Simulation summary

amorphous InGaZnO4 of low density (4.75 g/cm³), O atom (bonded to 1 In, 2 Ga and 1 Zn; to 1 In, 1 Ga and 1 Zn without the defect; 2.94 Å from the defect) at interstitial H (charge -1; as H on metal; nearest metals In at 1.7 Å, Zn at 3.2 Å, Ga at 3.4 Å, Ga at 3.7 Å and Zn at 3.8 Å)
functional: r²SCAN
remark: not checked against measurements; a learned potential made the glass; usually not the lowest form at this charge; without the cell's charged background, about 0.2 eV higher per unit of positive charge; with the core hole its sign may differ
initial-state O 1s core-level binding energy shift relative to the O average in the defect-free film: -0.37 eV
initial-state chemical shift of the O 1s XPS binding energy from the same atom's defect-free value: -0.28 eV